Simulation summary

Sr3CaHg4O8 (Pm) / vdW-DF2 / directional harmonic mean hole mass ⟨1/m$_h$*⟩⁻¹ 0.682 mₑ
Al$_2$Ca$_3$S$_5$Se (R3, rhombohedral) / DFT (PBEsol) (remark: doubtful) / directional harmonic mean hole mass ⟨1/m$_h$*⟩⁻¹ 6.106 mₑ